DFT results

r2SCAN+rVV10 run on OH-terminated amorphous SiO2 (4.1 OH nm⁻²), band of the torsion of OH bonded to Si (one mode per cell) at the reacting site before the step O-H* + SiH3(NiPr2) → O-SiH3* + HNiPr2, simulation cell of 1.5 nm² (remark: not checked against measurements; one small patch, and a learned potential made the glass; less sure, as it couples to atoms that were held) finished: infrared intensity (per cell, field normal to the surface) = 18 km/mol
r2SCAN+rVV10 run on H-terminated Si(111) (one H per surface Si atom), band of the rock of CH3 bonded to N (mixed with the rock of CH3 bonded to C; the higher in wavenumber of 2 such; 3 modes per cell) at the reacting site after the step Si-H* + Hf(NEtMe)4 → Si-Hf(NEtMe)3* + HNEtMe, simulation cell of 1.2 nm² (remark: not checked against measurements; this method's intensities are noisy on Si and Ge, and weak ones by twofold or more; the product may have lower forms) finished: infrared intensity (per cell, field normal to the surface) = 12 km/mol